First-principles data

otherwise H-covered Si(001)-2×1, reaction PH2C(CH3)3(g) → PHC(CH3)3* + H* (dissociative adsorption) at the two atoms of one dimer (bare Si and bare Si), 2.36 nm² cell by transition-state theory on RPBE//r²SCAN+rVV10 (remark: r2SCAN+rVV10 missed its lab check on barriers) => base-10 logarithm of the rate constant (s⁻¹) at 400 °C, with the adsorbed state as the initial state 10.0, base-10 logarithm of the rate constant (s⁻¹) at 600 °C, with the adsorbed state as the initial state 10.7, base-10 logarithm of the rate constant (s⁻¹) at 800 °C, with the adsorbed state as the initial state 11.2, base-10 logarithm of the rate constant (s⁻¹) at 1000 °C, with the adsorbed state as the initial state 11.5